DFT results

With r²SCAN, we obtain for Th grain boundary diffusion along the Σ9 (221)[1-10] symmetric tilt boundary in fcc Ir (remark: this method missed its lab check) a Th_Ir–V_Ir pair migration barrier along [1-10] of 3.29 eV and a Th_Ir–V_Ir pair migration barrier along [11-4] of 4.53 eV.